DFT results

Q: What does RPBE give for diffusion of N along the Σ11 (113)[1$\bar{1}$0] symmetric tilt GB in fcc Au (remark: the same calculation in r2SCAN missed its lab check)?
A: The substitutional nitrogen energy relative to the most stable nitrogen state there is 0.07 eV and the relative energy of interstitial N, referenced to the most stable N state there is 0.00 eV.

Task: estimate the r²SCAN result for P at the coincidence boundary between Ru (0001) and TiN (001) (most stable site, one solute atom per 1.01 nm², matched at 16:11 surface cells, rotated by 4.3°, TiN strained by 3.1% and -0.2%) (remark: an idealized interface, with no sites tried inside the TiN).
Answer: d$_{min}$(P-Ru) at the P solute 2.35 angstrom, d$_{min}$(P-Ti) at the P solute 2.58 angstrom, Bader charge on the P solute atom -0.51 e and atomic volume of the P solute (Voronoi) 12.8 Å3

Q: What does HSE give for interstitial oxygen near the interfaces of SiO$_{2}$ on the polar basal faces of 4H-SiC (5.0 Å into the amorphous SiO2 from interface 2, the C face, (000-1), of 4H-SiC against SiO2, bonded to 2 Si at charge 0, bonded to 2 Si at charge -2) (remark: one site in one model; its depth differs with its charge)?
A: The total spin magnetization in charge state -1 is 1 μ_B, the d(O–Si), shortest bond of the O atom, q = -1 is 1.584 angstrom, the intrinsic atomic orbital charge, O atom, q = -1 is -0.89 e and the peak single-atom spin from Hirshfeld population analysis, on O, in the -1 charge state is 0.82 μ_B.

Task: estimate the r2SCAN-D4//ωB97X-D3(BJ) result for the gas-phase ion-pair formation e⁻ + MgCp2(NH3) → MgCp(NH3)⁺ + Cp⁻ + e⁻ (remark: not checked against measurements).
Answer: thermochemical threshold at 0 K 6.32 eV

Task: estimate the HSE result for a F–Nb defect pair (F$_{i}$–Nb$_{Hf}$) in monoclinic HfO$_{2}$ (P2$_{1}$/c) (charge +1, spin 1/2, about C1 symmetry, nucleus: O with 1 F at 2.09 Å, 3 Hf at 2.18 to 2.23 Å and 1 O at 2.23 Å, with the most spin).
Answer: principal component of A(¹⁷O) with the smallest absolute value 51.0 MHz, intermediate-magnitude principal value of the ¹⁷O hyperfine tensor 51.3 MHz, ¹⁷O principal hyperfine coupling constant (largest in magnitude) -297 MHz and core spin-polarisation contribution to A$_{iso}$(¹⁷O) 99.6 MHz

Task: estimate the HISS result for a V_N–O complex near the Si(001)/Si$_{3}$N$_{4}$ interface (2.1 Å into the amorphous Si3N4 from interface 1) (remark: one site in one model; shallow levels aren't counted; includes a wider rearrangement of the stack; the defect moves or rebonds away from this site).
Answer: stable defect charge at E$_{F}$ − E$_{V}$ = 0, with E$_{V}$ that of Si 1 e and stable charge state at the Si CBM -1 e

Q: What does HSE give for a Be-on-Mo substitution in 2H-MoSe$_{2}$?
A: The E(-/0) - E$_{VBM}$ is 0.24 eV, the E$_{CBM}$ - E(-/0) is 1.17 eV, the E(2-/-) - E$_{VBM}$ is 1.05 eV and the E$_{CBM}$ - E(2-/-) is 0.37 eV.

Q: What does r2SCAN+rVV10//rev-vdW-DF2 give for cleavage of Si$_{2}$H$_{6}$* to 2 SiH$_{3}$* on Co/Si-terminated CoSi(100) at 3.4 CH$_{2}$CHCH$_{2}$ nm⁻² precoverage (1.17 nm² cell) (remark: the same calculation in rev-vdW-DF2 missed its lab check on clean surfaces' barriers; the layer rearranges into a higher form than its reference, and a lower one may exist; only an estimate, as no saddle converged; the slab's lower magnetic state isn't used)?
A: The reverse reaction barrier with respect to separately adsorbed products is 1.21 eV, the E$_{a}$,app (from the gas-phase reactant) is -1.10 eV and the change in apparent activation energy relative to the clean surface, both measured from the gas phase is 0.96 eV.

Q: What does rev-vdW-DF2 give for H$_{2}$ on PF$_{3}$-precovered (2.9 nm⁻²) Ni-terminated δ-Ni$_{2}$Si(100), b<a<c (1.05 nm² cell) (remark: this method missed its lab check on clean surfaces)?
A: The ΔE$_{ads}$ (negative for stable adsorption) is -0.61 eV and the ΔE$_{ads}$ relative to the clean surface (positive = weaker adsorption) is -0.03 eV.

Task: estimate the r2SCAN+rVV10 result for the reaction Y-O-H* + ZrCl4 → Y-O-ZrCl3* + HCl (next cycle's ligand exchange; following O-H* + YCp3 → O-Y(C5H5)2* + CpH and then O-Y(C5H5)2* + H2O → O-Y(C5H5)(OH)* + CpH and then O-Y(C5H5)(OH)* + H2O → O-Y(OH)2* + CpH; the grafted Y is bonded to three O and one OH of the surface) on (101)-oriented alpha-cristobalite SiO$_{2}$ with a silanol number of 4.9 OH/nm2 (all single silanols) (1.63 nm² cell) (remark: a surface group had already gained or lost an atom, unlike in the equation; the starting fragment isn't quite the equation's; charges from the smooth valence density).
Answer: Bader charge on the reacting O atom in the transition state -1.29 e, Bader charge on the reacting H atom in the transition state 0.61 e, Bader charge on the reacting Zr atom in the transition state 2.46 e and Bader charge on the reacting Cl atom in the transition state -0.70 e

Q: What does LAK with a full core hole on r2SCAN geometries give for an O atom (neighbours Ga at 2.02 Å (which has 5 O), Ga at 2.02 Å (5 O), In at 2.11 Å (5 O), In at 2.36 Å (6 O); 3.03 Å from the defect) at an O vacancy (charge 0; the missing O was bonded to 2 In and 2 Ga; nearest metals In at 1.8 Å, Ga at 1.8 Å, In at 2.1 Å, Ga at 2.3 Å and Ga at 3.7 Å) in In-Ga-O in the amorphous phase (In:Ga at. ratio 2:1) (1 eV broadening, energy scale calibrated to ZnO's measured peak) (remark: such values missed their lab check; a learned potential made the glass)?
A: The O K-edge onset energy (σ = 0.25 Mb) is 531.67 eV, the centroid energy of the O K-edge absorption spectrum between 528 and 548 eV is 538.59 eV, the location of the 1st of 3 maxima in the O K-edge absorption cross-section is 533.4 eV, the O K-edge NEXAFS peak energy (2nd peak out of 3) is 537.8 eV and the oxygen K-edge NEXAFS peak position (3rd peak out of 3) is 540.2 eV.

Task: estimate the optB86b-vdW result for R-type 2L-BN in a sliding-induced stacking transition from Ab Bc to Ab Ca (under a vertical pressure of 4 GPa, sites lettered from the bottom, anions in capitals) (remark: not checked against measurements).
Answer: maximum interlayer shear stress 581 MPa

Q: What does LAK on r2SCAN geometries give for an O atom (bonded to 3 Ga; 2.83 Å from the defect) at an O vacancy holding one H (charge +1; as H on metal; the missing O was bonded to 3 Ga; nearest metals Ga at 1.7 Å, Ga at 2.1 Å, Ga at 2.3 Å, Ga at 3.3 Å and Ga at 3.3 Å) in amorphous Ga2O3 (remark: such values missed their lab check; a learned potential made the glass)?
A: The ¹⁷O C_Q is 5.80 MHz.

Q: What does RPBE on r2SCAN geometries give for an Ag-on-vanadium substitution in VN (P$\bar{6}$m2) (rich limits set by the pure elements or spontaneous vacancies, ignoring other compounds) (remark: not checked against measurements)?
A: The heat of solution of bulk silver at the V-rich limit is 6.58 eV and the heat of solution of bulk silver at the N-rich limit is 4.63 eV.

Q: What does r2SCAN on HSE06 geometries give for a Mg–C defect pair (Mg$_{Si}$–C$_{Si}$) in 4H-SiC (P6$_{3}$mc) (4H polytype, charge 0, spin 1, on the hexagonal site of Si and the quasi-cubic site of Si, about C1 symmetry, nucleus: C with 3 Si at 1.85 Å and 1 Mg at 2.17 Å, 3.15 Å from the atom with the most spin) (remark: the ground state is unsure)?
A: The ∫(ρ↑ − ρ↓) dV over the atom's Voronoi cell is 0.416 electrons.

Q: What does rev-vdW-DF2 give for an ordered monolayer of the amine C10H6F17N (R-NH2 → RNH2*, R = 1H,1H,2H,2H-perfluorodecyl) on rutile SnO$_{2}$, clean (110) surface (1.86 molecules per nm², 2 per cell) (remark: this kind of calculation missed its lab check; sensitive to the slab's thickness; such changes were mostly too negative)?
A: The work function change upon coating (vacuum level shift, no band bending) is -1.31 eV.

Task: estimate the harmonic transition-state theory on r2SCAN+rVV10//rev-vdW-DF2 result for the elementary step SiBrCH$_{3}$* + * → CH$_{3}$* + SiBr* on Mo(110) (remark: the same calculation in rev-vdW-DF2 missed its lab check on barriers).
Answer: decadic logarithm of the forward rate coefficient in s⁻¹ at 200 °C 9.4, decadic logarithm of the forward rate coefficient in s⁻¹ at 300 °C 10.0 and decadic logarithm of the forward rate coefficient in s⁻¹ at 400 °C 10.4

Q: What does DD-PBE0 on HSE06 geometries give for a La–Cl defect pair (La$_{Zr}$–Cl$_{O}$) in monoclinic ZrO$_{2}$ (P2$_{1}$/c) (charge -1, spin 1/2, on the O site with 3 Zr at a mean 2.09 Å, about C1 symmetry)?
A: The spin population summed over all Cl atoms is 0.01 electrons, the spin population summed over all La atoms is 0.00 electrons, the spin population summed over all O atoms is 0.28 electrons and the spin population summed over all Zr atoms is 0.70 electrons.

Q: What does LAK on r2SCAN geometries give for an O atom (bonded to 4 Zn at 1.94 to 2.16 Å) in amorphous Ga-Zn oxide (Ga:Zn = 1:5) (defect-free, quenched sample 3) (remark: such values missed their lab check; a learned potential made the glass)?
A: The ¹⁷O C_Q is 1.84 MHz.

Q: What does RPBE ΔSCF on r2SCAN+rVV10 geometries give for a C atom (in C13H17HfO; bonded to 3 H and C; 1.7 Å above the adsorbate-free surface's top heavy atom) of reacted Hf(MeCp)2Me(OMe) (split into C13H17HfO (on O) and CH3 (on Ru)) on (2×2)-O/Ru(0001) (0.25 ML, hcp hollow) (coverage 0.57 per nm²) (remark: not checked against measurements; other products may be lower)?
A: The core-level C 1s binding-energy shift (relative to C bonded to 3 H and C in gaseous Hf(MeCp)2Me(OMe), after adding the adsorbate-free surface's work function) is -0.90 eV.

Q: What does r2SCAN+rVV10 give for tungsten cluster (n = 4) on a bare NiAl(110) substrate (unreacted with the surface) (remark: this method missed its lab check)?
A: The energy of the heaped or upright form relative to the flat-lying form is 1.67 eV.

Q: What does LAK on r2SCAN geometries give for an O atom (bonded to 1 In and 2 Ga; to 2 In and 2 Ga without the defect; 2.46 Å from the defect) at an O vacancy (charge 0; the missing O was bonded to 1 In, 2 Ga and 1 Zn; nearest metals Ga at 1.5 Å, Zn at 1.8 Å, In at 2.3 Å, Ga at 2.8 Å and Zn at 3.1 Å) in amorphous In-Ga-Zn oxide (In:Ga:Zn = 1:4:1) (remark: such values missed their lab check; a learned potential made the glass)?
A: The ¹⁷O C_Q is 4.26 MHz.

Q: What does transition-state theory on rev-vdW-DF2//r2SCAN+rVV10 give for the etch step (*Ge)2(*GeH)Ge(OH) + HF(g) + H2O(g) → (*Ge)(*GeH)GeF(OH) + *GeH + H2O(g) (HF breaking the Ge-Ge back bond, with H2O as the proton's relay) on Ge(100)-(2×1) fully covered by OH–Ge–Ge–H dimers, all oriented the same way within the row (at the Ge that starts bonded to O at 1.80, Ge at 2.44, Ge at 2.45 and Ge at 2.52 Å, whose 2.44 Å bond breaks, 1.28 nm² cell) (remark: r2SCAN+rVV10 missed its lab check on barriers; a higher saddle may lie on the way)?
A: The log10(k/s⁻¹) for barrier crossing from the adsorbed state at 25 °C is -19.2, the log10(k/s⁻¹) for barrier crossing from the adsorbed state at 250 °C is -5.6 and the log10(k/s⁻¹) for barrier crossing from the adsorbed state at 600 °C is 1.8.

Q: What does PBEsol ΔSCF on r2SCAN+rVV10 geometries give for a surface O atom (bonded to Ir, and to Ti of the adsorbate; 0.8 Å above the adsorbate-free surface's top heavy atom) beside intact adsorbed TiI4 on Ir(111) slab with a p(2×2) array of O adatoms in threefold fcc positions (¼ monolayer) (coverage 0.98 per nm²) (remark: its lab check passed, but had no case like this; at best metastable, as a reacted form is lower; a bond of the surface opens)?
A: The E$_{B}$(O 1s) (E$_{F}$ = 0, calibrated to one experimental line) is 529.71 eV.

Task: estimate the r2SCAN-D4//ωB97X-D3(BJ) result for the gas-phase ligand exchange Ir(acac)(cod) + AlI3 → Ir(cod)I + Al(acac)I2 (acac: acetylacetonate, cod: 1,5-cyclooctadiene) (remark: not checked against measurements).
Answer: relative enthalpy ΔH of the singlet TS in step 1 of 2 at 298 K (separated reactants as zero) -61.1 kJ/mol

Task: estimate the r²SCAN result for vacancy-mediated Zn diffusion in Ti$_{2}$AlN (P6$_{3}$/mmc) (on Al's site, paired with a vacancy of Al).
Answer: Bader charge of Zn in the lowest-energy configuration -1.10 e, magnetic moment of Zn in the lowest-energy state 0.01 μ_B, defect-induced volume change upon relaxation, lowest-energy state -0.3 Å3, minimum Zn-Ti distance in the ground state 2.82 angstrom and minimum Zn-Al distance in the ground state 2.92 angstrom

Q: What does HSE give for polar orthorhombic (Pca21) Hf0.5Zr0.5O2 with Ca on 3.12% of the cation sites and W on 3.12% of the cation sites (stress-free, one quasi-random Hf15Zr15CaWO64 cell) (remark: not checked against measurements)?
A: The isotropic aggregate bulk modulus, (K$_{V}$ + K$_{R}$)/2 is 191 GPa and the VRH shear modulus is 106 GPa.

Task: estimate the HSE06+rVV10 on r2SCAN+rVV10 geometries result for one In atom on free-standing pristine monolayer 1H-MoS$_{2}$, at 2% biaxial tension (remark: not checked against measurements).
Answer: activation energy for penetration of the sheet from the site where it lands 5.10 eV

Q: What does HSE give for a Si–Ga defect pair (Si$_{Hf}$–Ga$_{Hf}$) in HfZrO$_{4}$ (Pc) (polar orthorhombic phase, Hf and Zr in alternate (001) planes, charge 0, spin 1/2, about C1 symmetry) (remark: a lower, rearranged state exists)?
A: The spin population summed over all Ga atoms is 0.00 electrons, the spin population summed over all Hf atoms is 0.00 electrons, the spin population summed over all O atoms is 1.02 electrons, the spin population summed over all Si atoms is -0.01 electrons and the spin population summed over all Zr atoms is -0.01 electrons.

Task: estimate the GGA-PBEsol result for the band of the symmetric Si-N stretch of NH bonded to two Si (mixed with the antisymmetric Si-O stretch of O bonded to C and Si; the lower in wavenumber of 2 such; one mode per cell) at the reacting site after the step N-H* + Si(nPr)(OMe)3 → N-Si(nPr)(OMe)2* + MeOH on (0001) face of beta-Si$_{3}$N$_{4}$ carrying 6.0 NH$_{2}$ sites and 6.0 NH sites per nm² (1.5 nm² cell) (remark: not checked against measurements; the product may have lower forms; rough, from few k-points).
Answer: in-plane infrared intensity I$_{x}$ + I$_{y}$ per cell 140 km/mol

Q: What does r²SCAN give for a Zn atom (bonded to 4 O; 3.20 Å from the defect) at two interstitial H from a split H2 (charge 0; as one H on metal and a hydroxyl; the metals nearest to either H are Zn at 1.9 Å, In at 1.9 Å, Ga at 2.4 Å, In at 2.5 Å and Zn at 3.2 Å) in low-density a-InGaZnO$_{4}$ (ρ = 4.75 g/cm³) (remark: such values missed their lab check; a learned potential made the glass)?
A: The zinc-67 quadrupolar coupling C_Q is 34.2 MHz and the quadrupole asymmetry parameter η is 0.25.

Q: What does RPBE//r2SCAN+rVV10 give for the etch reaction 1/2 La2O3(s) + 3 HCl(g) + 2 CO(g) → LaCl3(CO)2(g) + 1.5 H2O(g) of bulk crystalline La$_{2}$O$_{3}$ (P-3m1) (remark: only r2SCAN+rVV10 has a lab check's verdict; the last uptake includes an O atom's return to its site)?
A: The energy change of the overall reaction per etched atom is -1.17 eV.